Computed values

## Ge(100)-(2×1), with one F on each dimer atom, etch step (*Ge)2(*GeF)GeF + Cl2(g) → (*Ge)2GeClF + *GeClF (Cl2 breaking the Ge-Ge dimer bond), 1.28 nm² cell
RPBE//r2SCAN+rVV10 results
remark: r2SCAN+rVV10 missed its lab check on barriers; a lower path may exist; a state is metallic, and so sensitive to the k-mesh
intrinsic activation barrier (referenced to the adsorbed reactants): 1.02 eV
ETS (relative to separated reactants): 1.16 eV
reverse activation barrier: 3.51 eV
overall activation barrier ΔE‡ (largest uphill difference between any state and a subsequent one): 1.16 eV

## amorphous SiO₂ surface bearing 4.1 OH per square nanometer, etch step (*O)3SiF + HCl(g) + NH3(g) → (*O)2SiClF + *OH + NH3(g) (HCl breaking the Si-O back bond, with NH3 as the proton's relay), attack on the 1.63 Å bond of the Si with pre-reaction bonds to F (1.58 Å) and O (1.60, 1.61, 1.63 Å), in a cell of 1.45 nm²
RPBE//r2SCAN+rVV10 results
remark: r2SCAN+rVV10 missed its lab check on barriers; a higher saddle may lie on the way; a proton is already shared or passed in the adsorbed state; one patch of a glass that a learned potential made; one site of one small amorphous model; the reference surface relaxed to a lower form; the saddle covers only a later part of the step; the surface is metastable, as it has a lower form
intrinsic activation barrier (referenced to the adsorbed reactants): 1.45 eV

## non-crystalline Si₃N₄ with surface concentrations [NH₂] = 4.3 nm⁻² and [NH] = 4.3 nm⁻², etch step (*N)SiF3 + HF(g) → *NH + SiF4(g) (HF breaking the last Si-N back bond; once the site has reacted with 2 HF), at the silicon atom originally bound to fluorine at 1.57, 1.58 and 1.59 Å and to nitrogen at 1.68 Å, with the 1.68 Å bond being cleaved, 1.16 nm² slab model
r2SCAN+rVV10 results
remark: this method missed its lab check on barriers; a higher saddle may lie on the way; its edge-sharing tetrahedra may be unusually reactive; one patch of a glass that a learned potential made; one site of one small amorphous model; the reference surface relaxed to a lower form; the surface is metastable, as it has a lower form
intrinsic activation barrier (referenced to the adsorbed reactants): 1.66 eV
ETS (relative to separated reactants): 0.82 eV
transition-state energy relative to the adsorbed products: 2.00 eV

## (110) surface of silicon with every outermost atom terminated by a single hydrogen atom, etch step (*Si)(*SiH)2Si(OCH3) + HCl(g) → (*Si)(*SiH)SiCl(OCH3) + *SiH2 (HCl breaking the Si-Si chain bond), supercell cross-section 1.25 nm²
rev-vdW-DF2//r2SCAN+rVV10 results
remark: r2SCAN+rVV10 missed its lab check on barriers
intrinsic activation barrier (referenced to the adsorbed reactants): 1.46 eV
ETS (relative to separated reactants): 1.23 eV
reverse activation barrier: 0.96 eV
overall activation barrier ΔE‡ (largest uphill difference between any state and a subsequent one): 1.46 eV

## AlN(10-10), with one OH on each top Al and one H on each top N, etch step *Al + *OH + HCl(g) + H2O(g) → *Al-Cl + H2O(g) + H2O(g) (HCl turning OH into H2O, with H2O as the proton's relay), 0.93 nm² cell
HSE06-D3(BJ)//r2SCAN+rVV10 results
remark: not checked against measurements; a higher saddle may lie on the way; the saddle covers only a later part of the step; the surface is metastable, as it has a lower form
E_act (from an intermediate): 0.63 eV
ETS (relative to separated reactants): -0.73 eV
overall activation energy (maximum energy rise from any state to any later state, desorption included): 1.10 eV

## otherwise clean InN(10-10), reaction NH2* + H* → NH* + H2(g) (elimination from an adsorbed fragment; the group's H leaves with the other site's H, and its N atom bonds to that site) at two bonded surface atoms (In-NH2 and N-H), 1.61 nm² cell
RPBE//r2SCAN+rVV10 results
remark: not checked against measurements; a higher saddle may lie on the way; the surface rearranged as it relaxed
barrier height: 3.90 eV
reverse barrier from an intermediate: 0.70 eV

## otherwise clean pseudomorphic Si₀.₅Ge₀.₅(001)-2×1 on Si (−2.0% in-plane strain), reaction SnH2* → SnH* + H* (decomposition of an adsorbed fragment; the group's H moves to a surface Si atom that is two bonds from its site) bridging the two atoms of one dimer (Si and Si), periodic surface cell, 2.36 nm²
rev-vdW-DF2//r2SCAN+rVV10 results
remark: r2SCAN+rVV10 missed its lab check on barriers; may be too high, as neighbouring dimers tilt alike at a saddle; may include a dimer's change of tilt; one random arrangement of the alloy
barrier height: 0.31 eV
barrier for the reverse reaction: 1.04 eV

## hydroxylated monoclinic HfO₂(001) with 7.6 bridging OH/nm², reaction O-H* + Ta(NtBu)(NEt2)3 → O-Ta(NtBu)(NEt2)2* + HNEt2 (first ligand exchange), periodic surface cell, 1.06 nm²
ωB97M-V//r2SCAN+rVV10 results
remark: r2SCAN+rVV10 missed its lab check on barriers; a lower path may exist; crowded by its periodic images
transition-state energy relative to the adsorbed state: 0.44 eV
TS energy vs. separated reactants: -1.38 eV
barrier for the back reaction of the adsorbed products: 0.74 eV